## HfTaPt2Si2 (Pmn21)
hybrid DFT (HSE06) results
calculated band-gap energy: 0.00 eV

## Ru4Ir4Ni (I4/mmm), (110) surface, 11.3 Å film
DFT (r2SCAN) results
calculated band-gap energy: 0.00 eV

## hexagonal VS (P6̄m2)
DFT (r2SCAN) results
calculated band-gap energy: 0.00 eV

## Hf3Te2 (I4/mmm)
r2SCAN+D3(BJ) results
calculated band-gap energy: 0.00 eV